At the rSCAN level, Zr2NS in P63/mmc (on the lattice of Zr2CS) shows a mean density of states in a window of roughly ±0.2 eV centred on EF of 0.406 states/eV per atom.
According to r²SCAN+SOC, ZnAg₂Au in P4/mmm (on the lattice of AuCu2Zn) has a mean density of states in a window of roughly ±0.2 eV centred on EF of 0.250 states/eV per atom and a Fermi-surface average of vF of 10.68 10⁵ m/s.
At the mBEEF level, B₃AlAsSb₃ in P3m1 shows a mean density of states in a window of roughly ±0.2 eV centred on EF of 0.136 states/eV per atom.
At the N12 level, Ti2GeO in R3m shows a mean density of states in a window of roughly ±0.2 eV centred on EF of 0.650 states/eV per atom and a Fermi-surface average of vF of 2.560 10⁵ m/s.
According to BLYP, Zn₃Ti in P6₃/mmc has a mean density of states in a window of roughly ±0.2 eV centred on EF of 0.514 states/eV per atom.
According to AM05, Sc₂N in P-3m1 has a mean density of states in a window of roughly ±0.2 eV centred on EF of 0.955 states/eV per atom, a Fermi-surface average of vF of 2.446 10⁵ m/s, a Voigt–Reuss–Hill shear modulus of 31.70 GPa, a Hill Young's modulus EH of 86.02 GPa, an elastic constant C11 of 234.0 GPa and an elastic constant C12 of 64.85 GPa.
According to HSE06, ZrAu2Ga in Fm-3m (on the lattice of ZrCu2Ga) has a mean density of states in a window of roughly ±0.2 eV centred on EF of 0.237 states/eV per atom.
According to vdW-DF-cx, GaNiTi in P-62m (-1% biaxial strain in the (10-10) plane) has a mean density of states in a window of roughly ±0.2 eV centred on EF of 0.674 states/eV per atom.
According to HISS, Al₂In₃N₃As₂ in R3m (remark: doubtful) has a mean density of states in a window of roughly ±0.2 eV centred on EF of 0.061 states/eV per atom.
According to HSE06, Ag₂Rh₃Sb in P-3m1 (+2.4% biaxial strain in the (0001) plane, other dimensions held) has a mean density of states in a window of roughly ±0.2 eV centred on EF of 0.601 states/eV per atom, an energy relative to the unstrained structure of 21.36 meV atom⁻¹ and a mean in-plane stress (negative in compression) of 8.440 GPa.
According to vdW-DF-C09, rock-salt InP has a mean density of states in a window of roughly ±0.2 eV centred on EF of 0.560 states/eV per atom and a Fermi-surface average of vF of 7.395 10⁵ m/s.
At the mBEEF level, AuTi₇ in P4/mmm shows a mean density of states in a window of roughly ±0.2 eV centred on EF of 1.439 states/eV per atom.